First-principles data

DFT (PBEsol) predicts that Ag4Mg5Tl (P4/mmm) (+4.5% isotropic strain within the (001) plane) has a reflectance at 589 nm of 85.04 %, a n at 589 nm of 0.984, a n at 193 nm of 0.525 and an extinction coefficient k at 193 nm of 1.368.

r2SCAN meta-GGA gives TaP (I4_1md) (-1.5% isotropic strain within the (100) plane) a reflectance at 589 nm of 47.55 %, a n at 589 nm of 4.155, a n at 193 nm of 2.650 and an extinction coefficient k at 193 nm of 2.493.